Simulation summary

La2ScPd3Sn4 [P-4m2, no. 115]
functional: r2SCAN
permittivity at 633 nm (ε1): 0.82
permittivity at 633 nm (ε2): 15

NbPt5Al4 [Pmmm]
functional: r2SCAN
permittivity at 633 nm (ε1): -9.5
permittivity at 633 nm (ε2): 13

Ca2MgAg3Zn4 [P-4m2, no. 115]
functional: r2SCAN
permittivity at 633 nm (ε1): -18
permittivity at 633 nm (ε2): 7.7

MgTaPd14 [P4/mmm, no. 123]
functional: r2SCAN
permittivity at 633 nm (ε1): -10
permittivity at 633 nm (ε2): 29

Pt2GaSn [P21/m, no. 11]
functional: r2SCAN
permittivity at 633 nm (ε1): -6.0
permittivity at 633 nm (ε2): 12

ZrNb14W [Cmmm, no. 65]
functional: r2SCAN
permittivity at 633 nm (ε1): -2.9
permittivity at 633 nm (ε2): 18

CaIn3 [P63/mmc]
functional: r2SCAN
permittivity at 633 nm (ε1): -25
permittivity at 633 nm (ε2): 17

La8PtSn2 [C2/m, no. 12]
functional: r2SCAN
permittivity at 633 nm (ε1): -4.3
permittivity at 633 nm (ε2): 19